At the DFT-PBEsol level, tetragonal CoSi2 (cobalt disilicide) [I4/mmm] shows a density of states at the Fermi level of 0.289 states/eV per atom, a mean Fermi velocity of 6.855 10⁵ m/s and an energy relative to the fluorite structure of 360.6 meV/atom.